Computed values

At the rev-vdW-DF2//r2SCAN+rVV10 level, the etch step (*O)SiF3 + ClF3(g) → *OClF2 + SiF4(g) (ClF3 breaking the last Si-O back bond; once the site has reacted with 2 HF) on α-cristobalite SiO2(101) with 4.9 single silanols per nm² (1.63 nm² cell) (remark: not checked against measurements) shows an adsorption energy before reaction (negative if bound) of -0.50 eV, a reaction energy (from the separated reactants to the separated products) of -0.19 eV, a reaction energy (from the separated reactants to the separated products, at the best site found) of -0.54 eV and a reaction energy (from the separated reactants to the adsorbed products, before desorption) of -0.41 eV.